Calculated properties

rev-vdW-DF2 predicts that Al(acac)Cl2* = AlCl2* + acac* on Ni2Al3(10-11) (Al-terminated) (acac: acetylacetonate) (remark: DFT didn't follow the whole path) has a Al-O distance in the transition state (breaking bond) of 3.36 Å, a magnitude of the transition state's imaginary frequency (rigid slab) of 25 cm-1, a net Bader charge on the adsorbate in the transition state of -2.95 e and a zero-point correction to the forward barrier of -0.04 eV.